DFT results

Within r²SCAN, an O atom (bonded to 2 In and 2 Ga; to 1 In and 2 Ga without the defect; 2.90 Å from the defect) at interstitial H (charge -1; as H on metal; nearest metals Ga at 1.6 Å, Zn at 2.3 Å, Zn at 2.5 Å, In at 3.1 Å and Ga at 3.1 Å) in a-InGaZnO4 cooled at a rate of 270 × 10¹² K/s (remark: such values missed their lab check; a learned potential made the glass; usually not the lowest form at this charge) is found to have a quadrupole coupling C_Q of ¹⁷O of 3.97 MHz and a field-gradient asymmetry η of 0.28.